Simulation summary

| Formula | Space group | Functional | Remark | Result |
|---|---|---|---|---|
| YCoGe₂ | Cmcm, #63 | r²SCAN | not checked against measurements | ballistic conductance per unit area across the (001) plane 0.700 ×10¹⁵ S/m²; ballistic conductance per unit area across the (100) plane 0.598 ×10¹⁵ S/m²; ballistic conductance per unit area across the (010) plane 0.306 ×10¹⁵ S/m²; ballistic conductance per unit area across the (110) plane 0.588 ×10¹⁵ S/m²; ballistic conductance per unit area across the (101) plane 0.659 ×10¹⁵ S/m²; ballistic conductance per unit area across the (011) plane 0.685 ×10¹⁵ S/m² |
| C14 YOs₂ | P6₃/mmc, #194 | LAK | not checked against measurements; the lattice has imaginary phonons at 295 K in one or more functionals | ballistic conductance per unit area across the (0001) plane 0.778 ×10¹⁵ S/m²; ballistic conductance per unit area across the (101̄0) plane 0.595 ×10¹⁵ S/m²; ballistic conductance per unit area across the (112̄0) plane 0.605 ×10¹⁵ S/m²; ballistic conductance per unit area across the (101̄1) plane 0.693 ×10¹⁵ S/m²; ⟨G/A⟩ in the ballistic limit, averaged over all plane normals 0.705 ×10¹⁵ S/m² |
| WPt₂ | Immm, #71 | r²SCAN + spin-orbit coupling | not checked against measurements | ballistic conductance per unit area across the (111) plane 0.989 ×10¹⁵ S/m²; ⟨G/A⟩ in the ballistic limit, averaged over all plane normals 0.799 ×10¹⁵ S/m² |
| CaNiIn₄ | Cmcm, #63 | RPBE | not checked against measurements | ballistic conductance per unit area across the (001) plane 0.447 ×10¹⁵ S/m²; ballistic conductance per unit area across the (100) plane 0.514 ×10¹⁵ S/m²; ballistic conductance per unit area across the (010) plane 0.393 ×10¹⁵ S/m²; ballistic conductance per unit area across the (110) plane 0.513 ×10¹⁵ S/m²; ballistic conductance per unit area across the (101) plane 0.493 ×10¹⁵ S/m²; ballistic conductance per unit area across the (011) plane 0.453 ×10¹⁵ S/m² |
| Pt3Ge2 | Cmcm | r²SCAN + spin-orbit coupling | not checked against measurements; the lattice has imaginary phonons at 295 K in one or more functionals | ballistic conductance per unit area across the (001) plane 0.484 ×10¹⁵ S/m²; ballistic conductance per unit area across the (100) plane 0.693 ×10¹⁵ S/m²; ballistic conductance per unit area across the (010) plane 0.460 ×10¹⁵ S/m²; ballistic conductance per unit area across the (110) plane 0.674 ×10¹⁵ S/m²; ballistic conductance per unit area across the (101) plane 0.650 ×10¹⁵ S/m²; ballistic conductance per unit area across the (011) plane 0.478 ×10¹⁵ S/m² |